Crystal & Space group & Case & Functional & Remark & Result \\
\hline
Co3Ru3Ge2Si & P-62m, No. 189 & - & PBEsol+SOC & - & density of states within about 0.4 eV of the Fermi level 1.154 states/eV per atom; largest spin moment on one atom 1.442 μB; largest orbital moment on one atom, in size 0.094 μB \\
Mg3Y3RhAgCu & P3, No. 143 & neutral Mg vacancy, 27 atoms per supercell & r²SCAN & - & density of states within about 0.4 eV of the Fermi level 0.719 states/eV per atom \\
silver arsenate & P-43n, No. 218 & Hg substituting for Ag, 1/12 substitution & HSE & - & density of states within about 0.4 eV of the Fermi level 0.062 states/eV per atom \\
AgSnSiGeTe4 & P2/m, No. 10 & - & GGA-PBEsol & - & density of states within about 0.4 eV of the Fermi level 0.386 states/eV per atom; energy of mixing from AgSnGe2Te4 and AgSnSi2Te4 in the P2/m structure -1.834 meV/atom \\
LaZr4Se8 & R-3m & S substituting for Se (3-fold site), 1 in 16 & BEEF-vdW & - & density of states within about 0.4 eV of the Fermi level 0.452 states/eV per atom \\
WMoPd4 & P4/mmm & - & GGA-PBEsol & - & density of states within about 0.4 eV of the Fermi level 0.739 states/eV per atom \\
Si2CGe & Pm, No. 6 & neutral Si vacancy (site 8 of 8), 32 atoms per supercell & GGA-PBEsol & doubtful: it relaxed to a cell whose proportions differ from the given one's by over 8% & density of states within about 0.4 eV of the Fermi level 0.173 states/eV per atom \\
Mg2Rh3Ge2 & R-3m, No. 166 & neutral Ge-on-Rh antisite defect (14-fold site), 28 atoms per supercell & GGA-PBEsol & - & density of states within about 0.4 eV of the Fermi level 0.340 states/eV per atom \\
Ru2Al3 & I4/mmm, No. 139 & As substituting for Ru, doped with 25% arsenic & r²SCAN & - & density of states within about 0.4 eV of the Fermi level 0.205 states/eV per atom \\
Nb6VAl & Pm-3 & Hf substituting for V, 1 in 4 & r²SCAN & - & density of states within about 0.4 eV of the Fermi level 1.004 states/eV per atom \\
Fe7GaAl4 & P-3m1, No. 164 & Zn substituting for Al (next to 1 Al, 10 Fe and 3 Ga), 1/12 substitution & GGA-PBEsol & - & density of states within about 0.4 eV of the Fermi level 0.796 states/eV per atom; spin polarisation near the Fermi level -28.74 %; net spin moment of the cell 38.28 μB; largest spin moment on one atom 2.191 μB \\
Y3RhPd2InSn2 & Cm, No. 8 & - & DFT-LDA & - & density of states within about 0.4 eV of the Fermi level 0.546 states/eV per atom \\
Sc3Te4 & Cmmm, No. 65 & neutral Sc vacancy (site 2 of 2), 28 atoms per supercell & GGA-PBEsol & - & density of states within about 0.4 eV of the Fermi level 0.213 states/eV per atom \\
Y7Au2Te2 & Imm2, No. 44 & Al substituting for Au, 1/6 substitution & BLYP & - & density of states within about 0.4 eV of the Fermi level 1.002 states/eV per atom \\
SrLaTi2O6 & I-42m, No. 121 & neutral Ti vacancy, 40 atoms per supercell & GGA-PBEsol & - & density of states within about 0.4 eV of the Fermi level 0.000 states/eV per atom \\
ScMnPt2 & P4/mmm, No. 123 & Mo substituting for Mn, 1/8 substitution & MS-B86bl & - & density of states within about 0.4 eV of the Fermi level 0.486 states/eV per atom; spin polarisation near the Fermi level -32.15 %; largest spin moment on one atom 4.004 μB \\
Mg4RhGa & I4/mcm & neutral Mg vacancy, 24-atom cell & r²SCAN & - & density of states within about 0.4 eV of the Fermi level 0.384 states/eV per atom \\
Ba3Fe2AlO9 & P-3m1 & Ca substituting for Ba (site 2 of 2), 1 in 9 & r²SCAN & - & density of states within about 0.4 eV of the Fermi level 0.227 states/eV per atom; spin polarisation near the Fermi level 9.99 %; net spin moment of the cell 21.09 μB; largest spin moment on one atom 3.722 μB \\
Pd5Au2Cu & Pbam & - & WC & - & density of states within about 0.4 eV of the Fermi level 1.128 states/eV per atom \\
ScZr2Zn3 & P4/mmm, No. 123 & neutral Zn vacancy (next to 4 Sc and 4 Zr), 24 atoms per supercell & HISS & - & density of states within about 0.4 eV of the Fermi level 0.555 states/eV per atom \\
SrAg2BiF8 & P-1, No. 2 & neutral F vacancy (next to 1 Ag), 36 atoms per supercell & HSE & - & density of states within about 0.4 eV of the Fermi level 0.359 states/eV per atom \\
Pd3In2S2 & R-3m & neutral O interstitial, 28-atom cell & DFT-LDA & - & density of states within about 0.4 eV of the Fermi level 0.414 states/eV per atom \\
delta′-niobium nitride & P6_3/mmc, No. 194 & La substituting for Nb, 1/18 substitution & HSEsol & - & density of states within about 0.4 eV of the Fermi level 0.210 states/eV per atom \\
MnCo2Ge & Fm-3m & Ta substituting for Ge, 25% Ta & HSE & - & density of states within about 0.4 eV of the Fermi level 0.385 states/eV per atom; spin polarisation near the Fermi level -32.26 %; net spin moment of the cell 22.06 μB; largest spin moment on one atom 3.777 μB \\
Mg2RhSn & P6_3/mmc, No. 194 & Pd substituting for Rh, 1/8 substitution & HSE & - & density of states within about 0.4 eV of the Fermi level 0.280 states/eV per atom \\
Ti8Al2C3N3 & P-3m1, No. 164 & O substituting for N (site 2 of 2), doped with 11.1% oxygen & HSE & - & density of states within about 0.4 eV of the Fermi level 0.251 states/eV per atom \\
TiIrCoAl & P4mm, No. 99 & neutral Ir vacancy, 32 atoms per supercell & SOGGA & - & density of states within about 0.4 eV of the Fermi level 0.608 states/eV per atom \\
Co3Si & P6_3/mmc, No. 194 & Mo substituting for Co, 1/18 substitution & GGA-PBEsol & - & density of states within about 0.4 eV of the Fermi level 1.238 states/eV per atom \\
Zr2Nb & P4/nmm, No. 129 & neutral Zr vacancy (13-fold site), 24 atoms per supercell & r²SCAN & - & density of states within about 0.4 eV of the Fermi level 1.341 states/eV per atom \\
Y3FeAl3Sn2 & P-62m, No. 189 & - & SOGGA & - & density of states within about 0.4 eV of the Fermi level 0.546 states/eV per atom \\
Pt5P2 & C2/c, No. 15 & Ni substituting for Pt (site 3 of 3), doped with 10% nickel & HSE & - & density of states within about 0.4 eV of the Fermi level 0.305 states/eV per atom \\
WAl3 & Pmm2 & neutral Al vacancy (site 1 of 3), 32-atom cell & HSE & - & density of states within about 0.4 eV of the Fermi level 0.284 states/eV per atom \\